Computed values

PBEsol ΔSCF on r2SCAN geometries gives a N antisite on the B site in hexagonal BN (at the measured lattice, charge 0, atom: B with 3 N at 1.44 to 1.45 Å, 2.5 Å from the defect) (remark: such values missed their lab check, which had only other elements) a B 1s BE shift vs. pristine crystal of 0.11 eV.
PBEsol ΔSCF on r2SCAN geometries gives the complex formed by a vacant C site and substitutional B on the Si site in 4H-SiC (4H polytype, charge +1, on the C site with 4 Si at 1.88 to 1.90 Å and the Si site with 4 C at 1.89 to 1.90 Å, atom: B with 3 C at 1.64 Å, part of the defect) (remark: such values missed their lab check, which had only other elements) a B 1s core-level shift with respect to B_Si in the -1 charge state of 1.12 eV.